Ga3AlN2P2 [Cm], neutral H interstitial, 32-atom cell, from the pure elements / PET-OMat-S (machine-learned potential) / formation energy: 0.08 eV
zirconium niobium oxide ZrNbO4 [P-4m2], neutral oxygen-site vacancy (next to 2 Nb), 24-atom supercell, elemental reference states / MACE-MPA-0 (machine-learned potential) / formation energy: 4.78 eV
wurtzite MgO [P63mc], neutral Mg vacancy, 48-atom cell, O-rich / r²SCAN / formation energy: 3.69 eV
pyrite-type PtSb2 [Pa-3], neutral Sb interstitial, 48-atom cell, Sb-rich / r²SCAN / formation energy: 4.58 eV